Computed values

With HSE06, we obtain for a Sn vacancy in Ag3P6Si3Sn2 (No. 217) (remark: further charges may be stable) a (0/-1) charge transition level above the VBM of 0.02 eV, a (0/-1) charge transition level below the CBM of 0.49 eV, a (-1/-2) charge transition level above the VBM of 0.10 eV and a (-1/-2) charge transition level below the CBM of 0.42 eV.